At the DD-RSH-CAM level, Ca on Mg's site in MgAl2O4 spinel [Fd-3m] shows a 300 K emission peak width (FWHM) for capture of a CBM electron by the +1 charge state of 0.87 eV.

At the DD-RSH-CAM level, an iridium substitutional on yttrium in rhombohedral yttrium oxyfluoride shows a 300 K emission peak width (FWHM) for capture of a CBM electron by the 0 charge state of 0.79 eV.

According to DD-RSH-CAM, lithium in an interstitial position in HfZrO$_{4}$ (HZO) [P2$_{1}$] (an ordered alloy) (remark: the carriers may be the host's own; a lower state may be missing; this method missed its lab check on levels) has a 300 K emission peak width (FWHM) for capture of a VBM hole by the 0 charge state of 0.70 eV.

At the DD-RSH-CAM level, ruthenium in an interstitial position in MgZnSe$_{2}$ [P$\bar{4}$m2] (an ordered alloy) (remark: a lower state may be missing; this method missed its lab check on levels) shows a 300 K emission peak width (FWHM) for capture of a CBM electron by the +2 charge state of 0.44 eV.

At the DD-RSH-CAM level, a boron substitutional on oxygen in cubic lanthanum oxide (remark: an unsure finite-size correction) shows a 300 K emission peak width (FWHM) for capture of a VBM hole by the +4 charge state of 0.53 eV.

According to HSE, Au on Mg's site in rutile MgF2 [P42/mnm] has a 300 K emission peak width (FWHM) for capture of a VBM hole by the -1 charge state of 0.82 eV.

At the DD-RSH-CAM level, a rhodium substitutional on gallium in zinc blende gallium phosphide shows a 300 K emission peak width (FWHM) for capture of a VBM hole by the -1 charge state of 0.28 eV.

At the HSE level, an antimony substitutional on gallium in Ga$_{7}$AlAs$_{8}$ [F$\bar{4}$3m] (an ordered alloy, on the 4a site with 4 As neighbours at a mean 2.46 Å) shows a 300 K emission peak width (FWHM) for capture of a VBM hole by the +1 charge state of 0.25 eV.

According to HSE, interstitial N in Al8SbAs7 [F-43m] (an ordered alloy) (remark: a lower state may be missing; this method missed its lab check on levels) has a 300 K emission peak width (FWHM) for capture of a VBM hole by the -1 charge state of 0.38 eV.

At the DD-RSH-CAM level, a lead substitutional on aluminum in InAlP$_{2}$ [P$\bar{4}$m2] (remark: this method missed its lab check on levels) shows a 300 K emission peak width (FWHM) for capture of a VBM hole by the 0 charge state of 0.30 eV.

At the HSE level, a chromium substitutional on indium in InAl$_{3}$P$_{4}$ [P$\bar{4}$3m] (an ordered alloy) (remark: this method missed its lab check on levels) shows a 300 K emission peak width (FWHM) for capture of a VBM hole by the -1 charge state of 0.27 eV.

According to DD-RSH-CAM, a niobium substitutional on indium in InAl$_{3}$As$_{4}$ [P$\bar{4}$3m] (an ordered alloy) has a 300 K emission peak width (FWHM) for capture of a CBM electron by the +1 charge state of 0.23 eV.

At the DD-RSH-CAM level, a chromium substitutional on aluminum in luzonite-type Ga$_{3}$AlAs$_{4}$ (an ordered alloy) (remark: this method missed its lab check on levels) shows a 300 K emission peak width (FWHM) for capture of a CBM electron by the 0 charge state of 0.23 eV.

At the HSE level, Na on Al's site in Ga3AlP4 [P-43m] (an ordered alloy) shows a 300 K emission peak width (FWHM) for capture of a CBM electron by the -1 charge state of 0.31 eV.

According to HSE, a chlorine substitutional on carbon in B$_{4}$C (boron carbide) [Cm] (on the 2a site with 4 B neighbours at a mean 1.56 Å) has a 300 K emission peak width (FWHM) for capture of a CBM electron by the +3 charge state of 0.31 eV.

At the HSE level, interstitial Ni in rhombohedral LaAlO3 [R-3c] (remark: a lower state may be missing; this method missed its lab check on levels) shows a 300 K emission peak width (FWHM) for capture of a CBM electron by the +2 charge state of 0.82 eV.

According to DD-RSH-CAM, a palladium substitutional on magnesium in MgZn$_{7}$Se$_{8}$ [F$\bar{4}$3m] (an ordered alloy) has a 300 K emission peak width (FWHM) for capture of a VBM hole by the -1 charge state of 0.29 eV.

According to DD-RSH-CAM, a rhodium substitutional on magnesium in MgZnO$_{2}$ [Pmc2$_{1}$] (an ordered alloy) has a 300 K emission peak width (FWHM) for capture of a CBM electron by the +1 charge state of 0.68 eV.

At the HSE level, a silicon substitutional on sulfur in Zn$_{4}$SeS$_{3}$ [P$\bar{4}$3m] (an ordered alloy) shows a 300 K emission peak width (FWHM) for capture of a VBM hole by the -1 charge state of 0.37 eV.

At the DD-RSH-CAM level, iron in an interstitial position in cubic zinc telluride (remark: a lower state may be missing; this method missed its lab check on levels) shows a 300 K emission peak width (FWHM) for capture of a CBM electron by the +2 charge state of 0.24 eV.

At the DD-RSH-CAM level, a niobium substitutional on germanium in α-quartz germanium dioxide [P3$_{1}$21] (remark: this method missed its lab check on levels) shows a 300 K emission peak width (FWHM) for capture of a VBM hole by the 0 charge state of 0.86 eV.

At the DD-RSH-CAM level, a beryllium substitutional on silicon in zircon (ZrSiO$_{4}$) shows a 300 K emission peak width (FWHM) for capture of a CBM electron by the -1 charge state of 0.84 eV.

At the DD-RSH-CAM level, a tantalum substitutional on scandium in cubic scandium oxide [Ia$\bar{3}$] (on the 24d site with 6 O neighbours at a mean 2.12 Å) shows a 300 K emission peak width (FWHM) for capture of a VBM hole by the +1 charge state of 0.77 eV.